{"formula": "La2Co2Ge2N (010) surface", "sg": "C2/m", "case": "3.9 Å thick film", "xc": "GGA-PBEsol", "surface energy per unit area [J m⁻²]": 1.50}
{"formula": "Sc4PtAu2Zn", "sg": "R-3m", "xc": "GGA-PBEsol", "c33 [GPa]": 190.4, "c44 [GPa]": 34.60, "Poisson's ratio (Hill)": 0.338, "longitudinal sound velocity vl (polycrystalline) [km/s]": 4.223, "polycrystalline transverse sound velocity [km/s]": 2.089, "Debye characteristic temperature from elastic data [K]": 264.9}
{"formula": "Co2Ni", "sg": "I41/amd", "case": "(001) surface, 10.3 Å film", "xc": "r²SCAN+rVV10", "calculated electronic band gap [eV]": 0.00}
{"formula": "Ti3IrO", "sg": "I4/mcm", "case": "neutral O vacancy, 30-atom cell, from the pure elements", "xc": "optPBE-vdW", "remark": "doubtful: it includes the strain energy of another functional's geometry", "ΔEf [eV]": 5.89}
{"formula": "Sr2Au7Zn", "sg": "P-4m2", "xc": "optB88-vdW", "D(E) averaged from about 0.4 eV below to about 0.4 eV above EF [states/eV per atom]": 0.389}
{"formula": "WMo2Cr (110) surface", "sg": "F-43m", "case": "6.5 Å thick film", "xc": "r²SCAN", "remark": "doubtful", "maximum local spin moment [μ_B]": 3.050}
{"formula": "Cu4ZnHgGe2Se6Te2", "sg": "Amm2", "xc": "GGA-PBEsol", "atomic volume [Å³ per atom]": 23.5}
{"formula": "W2NCl8", "sg": "P-1", "case": "point defect O_N, site fraction 1/4", "xc": "HSE", "remark": "doubtful: it includes the strain energy of another functional's geometry", "substitution energy E_sub [eV]": -2.00}